Computed values

According to r2SCAN+rVV10, CuIP4Se3 [Cmce, No. 64] has an absolute value of eQV_zz/h at the iodine nucleus of 371 MHz and a highest NQR transition frequency for I of 101 MHz.

According to r2SCAN+rVV10, Bi2Br3Cl6Rb3 [P321, No. 150] has an absolute value of eQV_zz/h at the bromine nucleus of 159 MHz, a highest NQR transition frequency for Br of 79.7 MHz, a Cl-site Vzz of 11.3 ×10²¹ V/m², an asymmetry parameter of the electric field gradient at Cl of 0.07, an absolute value of eQV_zz/h at the chlorine nucleus of 22.3 MHz and a highest NQR transition frequency for Cl of 11.2 MHz.

At the r2SCAN+rVV10 level, GeHgS [P3m1, No. 156] shows an absolute value of eQV_zz/h at the sulfur nucleus of 4.02 MHz and a highest NQR transition frequency for S of 2.01 MHz.

According to r2SCAN meta-GGA, AsRh5Zr2 [Pbam, No. 55] has an absolute value of eQV_zz/h at the arsenic nucleus of 60.7 MHz and a highest NQR transition frequency for As of 32.5 MHz.

According to r2SCAN+rVV10, InKSrTe3 [Cmcm, No. 63] has an absolute value of eQV_zz/h at the strontium nucleus of 24.4 MHz, a highest NQR transition frequency for Sr of 4.04 MHz, an In-site Vzz of -11.2 ×10²¹ V/m², an asymmetry parameter of the electric field gradient at In of 0.51, an absolute value of eQV_zz/h at the indium nucleus of 209 MHz and a highest NQR transition frequency for In of 34.1 MHz.

At the r2SCAN meta-GGA level, TaZn6Zr2 [P6/mmm, No. 191] shows an absolute value of eQV_zz/h at the tantalum nucleus of 2933 MHz, a highest NQR transition frequency for Ta of 629 MHz, a Zn-site Vzz of 4.72 ×10²¹ V/m², an asymmetry parameter of the electric field gradient at Zn of 0.09, an absolute value of eQV_zz/h at the zinc nucleus of 13.9 MHz and a highest NQR transition frequency for Zn of 4.17 MHz.

At the r2SCAN meta-GGA level, CaCl2HNa [P4/nmm, No. 129] shows an absolute value of eQV_zz/h at the calcium nucleus of 1.46 MHz, a highest NQR transition frequency for Ca of 0.312 MHz, a H-site Vzz of 0.012 ×10²¹ V/m², an asymmetry parameter of the electric field gradient at H of 0.00, an absolute value of eQV_zz/h at the hydrogen nucleus of 0.0008 MHz and a highest NQR transition frequency for H of 0.0006 MHz.

According to r2SCAN meta-GGA, beta-B4LaO12Sc3 has an absolute value of eQV_zz/h at the scandium nucleus of 8.71 MHz and a highest NQR transition frequency for Sc of 1.86 MHz.